DFT results

Formula  Case  Method  Length of the shortest adsorbate-to-surface Ru-Ge bond [Å]  Largest Ru-C bond length change, adsorbed minus free molecule [Å]
RuCp2 adsorbed on bare Ge(111), with adatoms and rest atoms (2×2)  not dissociated, surface concentration 0.60E14 cm-2  r²SCAN+rVV10  2.98  0.066